Computed values

BEEF-vdW on rescaled rev-vdW-DF2 geometries predicts that O out-diffusion at the Mo/Si-terminated (110) face of tetragonal MoSi2 (9.3 O/nm² adlayer (5/cell), weakest-bound atom, 2.15–4.3 Å deep → subsurface ≤ 2.15 Å deep, most stable site of each range, rest on the surface) (remark: not checked against measurements; the saddle leads to a state with a displaced host atom; not the effective barrier, as the route passes a lower minimum that would trap the atom) has an energy of the saddle point relative to the starting site, without zero-point energy of 0.35 eV.